DFT results

Task: estimate the PW91 result for Si6Sn3Ge2C (No. 143) (remark: doubtful: it includes the strain energy of another functional's geometry).
Answer: formation energy 0.21 eV per atom

Q: What does AM05 give for Ge2N2O (No. 36) (remark: doubtful: it includes the strain energy of another functional's geometry)?
A: The formation energy is -0.63 eV per atom.

Task: estimate the r2SCAN result for LaMn2Ir2As12 (No. 12) (remark: doubtful: it includes the strain energy of another functional's geometry).
Answer: formation energy -0.49 eV per atom

Task: estimate the PBE result for LaPtIn (P-62m).
Answer: formation energy -0.98 eV per atom